| formula | symmetry | system | method | electron affinity [eV] | experimental value |
|---|---|---|---|---|---|
| Cs3InP2(001) | P-1 | terminated by Cs over Cs and Cs, from the bulk band edges | r²SCAN+rVV10 | 0.80 | - |
| Ir4Ge5(001) | P-4c2 | terminated by a half-occupied layer of IrGe2 over Ir, from the bulk band edges | DFT (r2SCAN) | 4.46 | - |
| weberite-type Ag2ZnFeF7(010) | - | terminated by a half-occupied layer of F over a half-occupied layer of AgZn, a half-occupied layer of F and 2 F, from the bulk band edges | hybrid DFT (HSE06) | 4.40 | - |
| PbPtF6(10-10) | R-3m | terminated by F over 2 F and PbPt, from the bulk band edges | hybrid DFT (HSE06) | 5.70 | - |
| La3Au3Sb4(211) | I-43d | terminated by Au over 2 Sb, from the bulk band edges | r²SCAN+rVV10 | 4.37 | - |
| LaScF6(100) | Fm-3m | terminated by F over LaScF4, from the bulk band edges | DFT (r2SCAN) | 2.49 | - |
| ZnWO4(010) | C2/c | terminated by 2 O over Zn, from the bulk band edges | hybrid DFT (HSE06) | 4.03 | - |
| KAuS5(110) | Ibam | terminated by 2 S over a half-occupied layer of K and S, from the bulk band edges | hybrid DFT (HSE06) | 2.90 | - |
| Np(P2S6)2(100) | I4_1/a | terminated by PS over S, from the bulk band edges | DFT (r2SCAN) | 5.39 | - |
| C5H9Cl5MoNO2(001) | P2_1 | terminated by Cl (out of HCl) over H (out of HCl) and C, from the bulk band edges | r²SCAN+rVV10 | 3.84 | - |
| CaCuO2 | Cmmm | (111) surface, ending in O over CaCu, O and CaCu, from the bulk band edges | DFT (r2SCAN) | 3.82 | - |
| B2O3-I(01-11) | - | terminated by BO2 over O, from the bulk band edges | hybrid DFT (HSE06) | 1.11 | - |
| BiScS3(10-2) | P2_1/m | terminated by S (out of ScS) over BiS, Sc (out of ScS) and S, from the bulk band edges | r²SCAN+rVV10 | 4.78 | - |
| chalcopyrite ZnGeP2(001) | - | terminated by a half-occupied layer of P over ZnGe, from the bulk band edges | hybrid DFT (HSE06) | 3.93 | ZnGeP2 (I-42d): electron affinity = 3.5 eV |
| Sn2SiS4(100) | P2_1/c | terminated by Sn over S, from the bulk band edges | r²SCAN+rVV10 | 3.05 | - |
| Bi2(SeO3)2(SeO4) | C2/c | (100) facet, terminated by O over O and Bi, from the bulk band edges | hybrid DFT (HSE06) | 2.97 | - |